Calculated properties

- GaN (P63mc) with Mg on 2.08% of the Ga sites (9.2×10²⁰ cm⁻³), periodic array of neutral dopants, at the undoped r2SCAN lattice, no spin-orbit coupling: TASK on r2SCAN geometries (remark: not checked against measurements) Fermi level penetration into the valence band (rigid bands of the pure host, same hole density) 0.136 eV, rigid-band density of states at the Fermi level of the undoped host at the same hole concentration 1.1e+22 per eV per cm³
- InGaZnO4 [P2/m], Ag_Ga, Ga/Zn order: rows, defect charge: -1, electron spin S: 1/2, approx. point group: Cs: DD-PBE0 on HSE06 geometries combined contribution of all silver atoms to the net spin magnetisation 0.50 electrons, combined contribution of all gallium atoms to the net spin magnetisation 0.00 electrons, combined contribution of all indium atoms to the net spin magnetisation 0.00 electrons, combined contribution of all oxygen atoms to the net spin magnetisation 0.50 electrons, combined contribution of all zinc atoms to the net spin magnetisation 0.00 electrons
- α-Ti, Au_Ti-V_Ti, in the energetically most favorable arrangement on its migration route: RPBE (remark: a rival form or path lies close; the same calculation in PBEsol missed its lab check) lowest eigenvalue of the elastic dipole tensor (positive for lattice expansion) -6.7 eV, middle principal value of the elastic dipole tensor P_ij (positive = expands the crystal) -5.5 eV, largest principal value of the elastic dipole tensor (positive for lattice expansion) -3.6 eV
- W at the [1-10]-tilt Σ3 (112) coherent twin boundary in body-centered cubic Mo, areal solute density 1.37 atoms/nm²: RPBE (remark: the same calculation in r2SCAN missed its lab check; the solute's site lies off the boundary plane) segregation energy at the most stable site, relative to the most stable site in bulk Mo (negative = bound) 0.01 eV
- one Ni adatom on free-standing monolayer 1H-MoS2 with two S vacancies, one per face at the closest possible separation, under 6% biaxial tensile strain: rev-vdW-DF2 on r2SCAN+rVV10 geometries (remark: the same calculation in r2SCAN+rVV10 missed its lab check) E_sheet + E_free atom − E_sheet+atom at the most stable site 5.02 eV, most favorable site energy, adatom on the perfect sheet as reference -1.33 eV
- SiHCl2(ads) → SiCl2(ads) + H(ads) on the Ru(0001) surface: harmonic transition-state theory on r2SCAN+rVV10//rev-vdW-DF2 (remark: the same calculation in rev-vdW-DF2 missed its lab check on barriers) log10 k_f(200 °C) in s⁻¹ 13.0, log10 k_f(300 °C) in s⁻¹ 13.0, log10 k_f(400 °C) in s⁻¹ 13.0, log10 of the reverse reaction rate per site in s⁻¹ at unit coverages and 300 °C 11.9
- amorphous SiO2 surface model (OH coverage = 4.1 nm⁻²), band of the O-H stretch of OH bonded to Si (2 modes per cell) at the reacting site after the step O-H* + O-HfCl3* → (O)2HfCl2* + HCl (earlier: HfCl4 binds at O-H and loses Cl as HCl), in-plane cell area of 1.5 nm²: PBEsol (remark: such values missed their lab check in r2SCAN+rVV10; one small patch, and a learned potential made the glass; the product may have lower forms) harmonic band position averaged over modes with intensities as weights 3732 cm⁻¹
- Hf0.5Zr0.5O2:(V,N) in the polar Pca2₁ phase, 6.25% cation-site V and 3.12% anion-site N, zero external stress, one Hf15Zr15V2O62N2 SQS supercell, one domain, index 1 for the long axis and 3 for the polar axis, pointing along P relative to fluorite: PBEsol (remark: not checked against measurements) piezoelectric charge constant d31 -6.6 pm/V, piezoelectric charge constant d32 -2.7 pm/V, piezoelectric charge constant d15 -6.8 pm/V, piezoelectric charge constant d24 8.3 pm/V
- gaseous TiF3(NMe2)⁺, doublet, cation of: (dimethylamido)trifluorotitanium: ωB97X-D3(BJ) Hirshfeld charge on Ti 0.89 e, Hirshfeld net atomic charge on each fluorine -0.16 e, Hirshfeld (stockholder) charge on the dimethylamido moiety 0.58 e, Hirshfeld spin population on the Ti atom 0.04, per-atom F Hirshfeld spin population 0.01, Hirshfeld α − β electron population of the N(CH₃)₂ fragment 0.94
- the gas-phase ion-pair formation e⁻ + SnHCl → SnH⁺ + Cl⁻ + e⁻: B2GP-PLYP-D3(BJ)//ωB97X-D3(BJ) (remark: not checked against measurements) reaction threshold energy from thermochemistry at 0 K 7.58 eV
- Ag(111) bearing 0.9 terrace Br per nm², etch step *AgBr + *Br → AgBr2(g) (the Ag is an adatom, and takes Br from the terrace), surface area of 1.15 nm² per cell: transition-state theory on RPBE//r2SCAN+rVV10 (remark: not checked against measurements; the products lie above the transition state) log10 of the rate coefficient for barrier crossing in s⁻¹ at 25 °C 11.2, log10 of the rate coefficient for barrier crossing in s⁻¹ at 250 °C 11.7, log10 of the rate coefficient for barrier crossing in s⁻¹ at 600 °C 12.0
- N on Te's site beside a vacancy of Te across the layer in free-standing monolayer 2H-MoTe2: r2SCAN+rVV10 (remark: such values missed their lab check) trap level E_t − E_v (1+/0) 0.33 eV, trap depth E_c − E_t (1+/0) 0.85 eV, position of the +1/0 defect transition level relative to E_vac -4.75 eV, trap level E_t − E_v (0/1-) 0.95 eV, trap depth E_c − E_t (0/1-) 0.22 eV, position of the 0/-1 defect transition level relative to E_vac -4.13 eV
- pristine (101) face of TiO2 in the anatase structure, ordered monolayer of the carboxylic acid C13H10O2 (R-COOH → RCOO* + H*, R = biphenyl-4-yl, H* on a surface anion), surface density 3.45 molecules per nm², 2 in each cell: rev-vdW-DF2 (remark: this kind of calculation missed its lab check; protons moved, so the layer isn't quite the equation's product) SAM thickness (uncoated surface's top atom to molecules' top atom, H atoms excluded) 8.8 Å
- splitting of surface-bound SiO into adsorbed oxygen and silicon atoms on Rh(211): harmonic transition-state theory on rev-vdW-DF2 (remark: this method missed its lab check on barriers) log10 k_f(200 °C) in s⁻¹ -0.9, log10 k_f(300 °C) in s⁻¹ 1.5, log10 k_f(400 °C) in s⁻¹ 3.2, log10 of the reverse reaction rate per site in s⁻¹ at unit coverages and 300 °C 3.6, log₁₀ of the surface reaction probability per collision from the gas phase at 300 °C 0.0
- the gas-phase dissociation IrF2Cl⁺ → IrFCl + F⁺: ωB97M-V//ωB97X-D3(BJ) (remark: not checked against measurements; a ground state's spin is unsure) ΔE_diss(0 K) 10.19 eV
- Zn in place of one Si atom in the top plane of the Co/Si-terminated CoSi(100) surface: rev-vdW-DF2 (remark: this method missed its lab check on pure metals; the clean slab may be magnetic) substitution energy of Zn for Si relative to bulk Zn and bulk Si 0.93 eV
- perovskite SrTiO3:La,Al (1 La_Sr + 1 Al_Ti per 4 f.u.), lowest arrangement found, (111) film at 0% biaxial strain, space group P1, pseudocubic axes a ≤ b ≤ c, single domain at 0 K and fixed strain: r2SCAN+rVV10 with PBEsol's Born charges and ε∞ (remark: this method missed its lab check; a very soft mode makes the permittivity uncertain normal to the film; functionals disagree on how polar it is; for one orientation of the dopants; omits the quantum motion that keeps real SrTiO3 non-polar) ⟨ε_s⟩ 131, through-thickness static relative permittivity 127, static dielectric constant along a 94.8, static relative permittivity along the b axis 239, c-axis static κ 59.5
- a free-standing (112) film of 8 cation layers cut from tetragonal (P42/nmc) HfO2, indexed on a 3.6 × 3.6 × 5.2 Å cell, in-plane lattice relaxed, with areas as cut, bare: r2SCAN on r2SCAN+rVV10 geometries (remark: not checked against measurements; the film left that phase as it relaxed, and what it became depends on the search) slab energy in excess of the bulk crystal divided by the total area of both surfaces 1.277 J m-2, energy with respect to the bulk monoclinic (P21/c) phase 509.7 meV per cation, absolute value of the vacuum-level discontinuity across the film 0.02 eV
- reaction TiCl4* + H* → TiCl3* + HCl* on Si/Ti-terminated C54-TiSi2(131) (axes a < b < c): RPBE//rev-vdW-DF2 (remark: only an estimate, as no saddle converged; a reactant or product has no intact minimum) E_a relative to separately adsorbed reactants 0.75 eV
- zircon-type HfSiO4, F_O, charge 0, spin 1/2, about Cs symmetry, nucleus: F with 2 Hf at 2.09 to 2.24 Å and 1 O at 2.39 Å, part of the defect, 2.56 Å from the atom with the most spin: r2SCAN on HSE06 geometries (remark: this charge is never the stable one; in a test radical the isotropic part was over 25% off the all-electron value) Fermi contact hyperfine constant for ¹⁹F -1.73 MHz, ¹⁹F axial hyperfine parameter (A∥ − a_iso)/2 1.51 MHz
- hydrolytic cleavage of the silicon–carbon bond in Si(OH)3-CH2CH2SiH3 (a molecular model for SiC or SiCO) by H3O⁺ in aqueous acid, reactants plus 3 explicit H2O, etchant conc. 1 M, dissociative mechanism: r2SCAN-D4/SMD//B3LYP-D4 (remark: this method missed its lab check; probably too high, as the hydronium must stay beside the bond) Gibbs free energy of the reactant complex relative to the separated reactants at 25 °C 19.8 kJ/mol, Gibbs energy of the first transition state relative to the separated reactants (Si-C breaks and 2 H transfers, 25 °C) 174.5 kJ/mol, ΔG of INT relative to isolated reactants at 25 °C (bond broken, vacated site empty) 90.0 kJ/mol, Gibbs free energy of the product complex relative to the separated reactants at 25 °C -62.8 kJ/mol
- copper at the coincidence-lattice interface of iridium (111) with the (0001) face of β-phase Si3N4, most open Ir site substituted (one solute per 1.60 nm²), 25:3 commensurate cells, misorientation 30°, Si3N4 strains 3.2% and 3.2%: r2SCAN (remark: not checked against measurements; an idealized interface, with no sites tried inside the Si3N4) energy change on moving the solute from a substitutional site in bulk Ir to the segregation site -0.70 eV
- elementary step CHNH2* + * → NH2* + CH* on tetragonal MoSi2(112) with Si termination: harmonic transition-state theory on rev-vdW-DF2 (remark: this method missed its lab check on barriers; the surface itself rearranges) log10 k_f(200 °C) in s⁻¹ 6.0, log10 k_f(300 °C) in s⁻¹ 7.2, log10 k_f(400 °C) in s⁻¹ 8.0, log10 of the reverse reaction rate per site in s⁻¹ at unit coverages and 300 °C -6.2
- wurtzite GaN with charge-compensating vacancies on 4.17% of cation sites and 4.17% of N sites, variable-cell relaxation to zero stress, Ga46N46 supercell: PBEsol unit-cell dimension a 3.194 Å, lattice constant c 5.210 Å